Crystal	Symmetry	System	Theory	Remark	Result
tetragonal Ba$_4$AgZn	P4/mmm, No. 123	Al$_\text{Zn}$ center, 1 out of 4	r2SCAN+SOC	doubtful: the average over energy may be far from the value at the Fermi level itself, and can even change the other way	DOS near E$_F$ (about ±0.4 eV) 0.980 states/eV per atom
In5AsSb4	Cm	neutral H interstitial, 30-atom cell, from the pure elements	DFT-LDA	doubtful: it includes the strain energy of another functional's geometry	defect formation energy 0.47 eV